Calculated properties

MACE-MPA-0 (machine-learned potential) predicts that HfZrTi2Se8 (P422) has a ΔH_f of -0.93 eV/atom. SevenNet-l3i5 (machine-learned potential) predicts that Sc3AlO6 (R32, no. 155) has a ΔH_f of -3.35 eV/atom. RPBE+D3 predicts that AlBP2 (P-4m2, no. 115) has a lowest zone-centre optic mode frequency (negative when imaginary) of 190.2 cm⁻¹. PET-OMat-S (machine-learned potential) predicts that Pd12ZnAl3 (P4/mmm) has an elastic stiffness constant C44 of 72.45 GPa and a Poisson's ratio ν_H in the Hill approximation of 0.389.